Computed values

At the r2SCAN+rVV10 level, the etch step (*C)3Si• + Br2(g) → (*C)3SiBr + Br(g) (the dangling bond taking Br from Br2) on H/4H-SiC(0001) at a coverage of one H on every surface Si site (0.98 nm² cell) (remark: on the hexagonally stacked one of this polytype's two terraces) shows a length of the new Si-Br bond in the product of 2.25 Å.